At the PBEsol ΔSCF on r²SCAN+rVV10 geometries level, a Sn atom (bonded to 4 N, and to Si and Ni of the surface) of intact adsorbed Sn(NMe2)4 on clean NiSi(010) slab (Miller indices referred to the Pnma cell with b shortest) (0.44 nm⁻² coverage) (remark: not checked against measurements; the thin slab distorts; the surface is metastable, as it has a lower form; at best metastable, as a reacted form is lower) shows a core-level Sn 3d5/2 binding-energy shift (relative to Sn bonded to 4 N in gaseous Sn(NMe2)4, after adding the adsorbate-free surface's work function) of -1.52 eV.

At the r²SCAN ΔSCF on r²SCAN+rVV10 geometries level, a surface Sn atom (bonded to 5 O, and to O of the adsorbate; 2.0 Å below the adsorbate-free surface's top heavy atom) beside the adsorbed product of the step OH* + CF3COOH → O2CCF3* + H2O on rutile SnO2(110) hydroxylated to 4.7 terminal OH and 4.7 bridging OH per nm² (0.78 nm⁻² coverage) (remark: its lab check passed, but had no case like this; the product may have lower forms) shows a Sn 3d5/2 binding energy shift relative to the substrate peak of 0.31 eV, an initial-state Sn 3d5/2 chemical shift referenced to the substrate signal of 0.17 eV and a Sn 3d5/2 final-state shift vs. the substrate line of 0.14 eV.